Simulation summary

Ag4Cr3FeO8 (R-3m) / r2SCAN meta-GGA / magnetization M: 0.2 μB per atom
Ti2NbHfO8 (Pmmm), at 16 GPa / TPSS / near-Fermi-level density of states (DOS, window half-width ≈ 0.4 eV): 0.356 states/eV per atom
SbRhS4, two-dimensional (2D) nanosheet / GGA-PBEsol / ionization potential (IP): 5.7 eV
Co2NCl (P-4m2) / PET-MAD-S 1.6 (machine-learned potential) / bulk elastic modulus: 118 GPa